Computed values

compound; case; functional; remark; net Ir growth per cycle (100 °C) [atoms/nm²]
Ir(CH2CHCHCH2)Cp/H2O thermal ALD process for Ir on Ir(211); doses: 10 Pa for 2 s then 100 Pa for 10 s, with 5 s purges; a mean-field microkinetic model on rev-vdW-DF2 (worse than guessing on published processes); "this model missed its lab check; every site acts as a step edge in the model; the precursor already loosens a ligand as it lands; the model has no sink for the precursor's carbon, so any that stays limits growth; no growth of Ir, with solid C favoured; that may be false, as this functional puts deposition too far uphill"; 0.00